First-principles data

We ran PBE+D3(BJ) on Nb substituting for W (site 2 of 4) in W2SeTe3 (Pm) (25% Nb) and found that its density of states within about 0.4 eV of the Fermi level is 0.366 states/eV per atom.
We ran r2SCAN+D4+SOC on Te substituting for Bi in CaCdBiF (P4/nmm) (1 in 8) and found that its density of states within about 0.4 eV of the Fermi level is 0.129 states/eV per atom.
When Zr_Hf in NbHfCN (R3m) (14.3% Zr doping) is calculated with PBE, the density of states within about 0.4 eV of the Fermi level is 0.327 states/eV per atom.
We ran LDA on Ti_Lu in fluorite-type LuH2 (Fm-3m) (sublattice concentration 1/8) and found that its density of states within about 0.4 eV of the Fermi level is 0.225 states/eV per atom.
We ran PBEsol on neutral Ti_Hf in Ti2HfN3 (P-3m1) (24 atoms per supercell) and found that its density of states within about 0.4 eV of the Fermi level is 0.380 states/eV per atom.
We ran PBE on neutral V_Y (next to 3 Ge) in Y10Ge3Si3 (P-62m) (32 atoms per supercell) and found that its density of states within about 0.4 eV of the Fermi level is 0.685 states/eV per atom.
We ran PW91 on PtNiCo4Fe6 (C2/m) and found that its density of states within about 0.4 eV of the Fermi level is 0.911 states/eV per atom, its spin polarisation near the Fermi level is -68.05 % and its largest spin moment on one atom is 2.865 μB.
When Ni2Hf3Si3 (Cmcm) is calculated with PW91, the density of states within about 0.4 eV of the Fermi level is 0.482 states/eV per atom.